YLuTa₂O₈ (space group P2, No. 3), at 1.5 GPa | PBEsol | longest O–neighbour distance in the first coordination sphere 1.980 Å | volumetric strain -0.992 %
CuAu-type NaBi | PBEsol | density of states N(E) averaged over approximately EF ± 0.2 eV 0.358 states/eV per atom | mean Fermi velocity ⟨vF⟩ 10.64 10⁵ m/s
Ti₃Ta₂Nb₃C₄ (space group P3m1, No. 156), +3.6% biaxial strain in the (0001) plane | AM05 | volume 14 Å^3/atom
PtPdSi2 (space group Pmn21), -3% biaxial strain in the (001) plane | PBEsol | density of states N(E) averaged over approximately EF ± 0.2 eV 0.309 states/eV per atom
FeCoNi (space group P3m1), +3.6% shear strain between [0001] and [1-100] | PBEsol | density of states N(E) averaged over approximately EF ± 0.2 eV 1.215 states/eV per atom | mean Fermi velocity ⟨vF⟩ 2.455 10⁵ m/s | spin polarisation near the Fermi level -70.30 % | maximum local spin moment 2.511 Bohr magnetons
ordered Cs₀.₅Li₀.₅I (space group P-3m1, No. 164) | PBEsol | volume 39 Å^3/atom
Ta₂TiVC₄ (space group Pmmm, No. 47), -0.8% biaxial strain in the (010) plane | PBEsol | density of states N(E) averaged over approximately EF ± 0.2 eV 0.370 states/eV per atom | elastic strain energy 3.601 meV atom⁻¹ | avg. in-plane stress (+ = tension) -6.681 GPa
InAl₂N₃ (space group Cm, No. 8), +2.4% biaxial strain in the (010) plane, other dimensions held | MACE-MPA-0 (machine-learned potential) | elastic strain energy 16.86 meV atom⁻¹ | avg. in-plane stress (+ = tension) 8.828 GPa
AuAl (space group Pm-3m, No. 221) | revPBE+D3(BJ) | density of states N(E) averaged over approximately EF ± 0.2 eV 0.336 states/eV per atom | mean Fermi velocity ⟨vF⟩ 10.43 10⁵ m/s | relative energy vs. the P21/m polymorph 108.8 meV atom⁻¹
Na2Bi2S3Te (space group Cm) | PBE | a-axis length 14.28 Å | unit-cell parameter b 4.175 Å | c 7.257 Å | crystallographic density Dx 5.355 g/cm^3 | average distance from each atom to its closest neighbor 2.868 Å | angle between the a and c axes of the conventional cell 99.50 deg
CuGe₂SnO₅ (space group P3m1, No. 156) | rev-vdW-DF2 | E_f -1.1 eV atom⁻¹
ordered Hf₀.₅Zr₀.₅O₂ (space group Pmn2₁, No. 31) | r²SCAN | E_f -3.8 eV atom⁻¹
HfZrN2 (space group P3m1) | PBE | volume 12 Å^3/atom
Ru₂IrNiAl₄ (space group R-3m, No. 166) | LDA | E_f -0.8 eV atom⁻¹
Ti₃VC₂N₂ (space group R3m, No. 160), -4.5% biaxial strain in the (0001) plane | PBE | density of states N(E) averaged over approximately EF ± 0.2 eV 0.387 states/eV per atom
ordered Si₃.₅Ge₁.₅C₂ (space group R3m, No. 160), -0.75% biaxial strain in the (0001) plane | PBE | a-axis length 3.281 Å | c 63.17 Å | crystallographic density Dx 3.913 g/cm^3 | average distance from each atom to its closest neighbor 2.009 Å | smallest first-neighbour distance of germanium 2.306 Å | longest Ge–neighbour distance in the first coordination sphere 2.421 Å
BaNaAgSnSe₄ (space group C2, No. 5), at 2 GPa | PBE | volume 28 Å^3/atom
ordered AlP₀.₅Sb₀.₅ (space group P-4m2, No. 115), on the lattice of Al2AsSb | PBEsol | shear modulus (VRH average) 34.81 GPa | Young's modulus (Voigt–Reuss–Hill average) 85.38 GPa | elastic stiffness constant C11 104.5 GPa | elastic stiffness constant C12 16.64 GPa | elastic stiffness constant C13 35.30 GPa
Mg₃CuO₄ (space group Pm-3m, No. 221), -1% biaxial strain in the (001) plane | PET-OMat-S (machine-learned potential) | volume 9 Å^3/atom
AlB₇P₈ (space group P-6m2, No. 187), at 3 GPa | PBE+D3(BJ) | a-axis length 6.553 Å | c 6.402 Å | crystallographic density Dx 2.444 g/cm^3 | average distance from each atom to its closest neighbor 1.871 Å | smallest first-neighbour distance of boron 1.806 Å | longest B–neighbour distance in the first coordination sphere 1.892 Å
tantalum(V) nitride (space group Imm2, No. 44), +3% biaxial strain in the (001) plane | PBE | computed direct band gap 1.335 eV
scandium arsenide (space group Fm-3m, No. 225), on the lattice of ScSb | PBEsol | Poisson's ratio (Hill) 0.145 | polycrystalline longitudinal sound velocity 4.376 km/s | polycrystalline shear wave velocity 2.819 km/s | ΘD (elastic) 317.5 K
ordered In₀.₁₂₅Ga₀.₃₇₅Al₀.₅N (space group Cm, No. 8), +1.5% uniaxial strain along [001] | PBEsol | electron band mass 0.23 m_0
Ba₂TiTe₄ (space group I4/mmm, No. 139) | MACE-MPA-0 (machine-learned potential) | E_f -1.3 eV atom⁻¹
Ba₃HfTi₂O₉ (space group Cm, No. 8) | PBEsol (remark: doubtful) | hole effective mass (harmonic mean over directions) 1.123 m_0
RhCo₂ (space group C2/m, No. 12), -3% uniaxial strain along [010] | PBEsol (remark: doubtful) | elastic strain energy 11.70 meV atom⁻¹
AlBNSb (space group P3m1, No. 156) | r²SCAN+rVV10 | volume 17 Å^3/atom
NbW₂ReS₈ (space group Pmm2, No. 25), +1.6% uniaxial strain along [001], other dimensions held | PBEsol (remark: doubtful) | electron band mass 0.70 m_0
LiY3Pd2Cd2 (space group R-3m) | PET-OMat-S (machine-learned potential) | shear modulus (VRH average) 8.91 GPa | Young's modulus (Voigt–Reuss–Hill average) 25.21 GPa | elastic stiffness constant C11 65.83 GPa | elastic stiffness constant C12 57.30 GPa | elastic stiffness constant C13 43.28 GPa | elastic stiffness constant C33 48.54 GPa
Pb2SnSSe2 (space group Immm), +0.75% uniaxial strain along [100] | PBEsol | longest Se–neighbour distance in the first coordination sphere 3.068 Å | average lateral strain -0.240 %
MnFeSe₂ (space group P-3m1, No. 164), -2.4% uniaxial strain along [0001] | optB88-vdW | mean Fermi velocity ⟨vF⟩ 2.946 10⁵ m/s | maximum local spin moment 3.730 Bohr magnetons
Tl₂VCS (space group P-6m2, No. 187), spins alternating (10-11) planes | LDA (remark: doubtful) | total magnetic moment per atom 0.0 Bohr magnetons per atom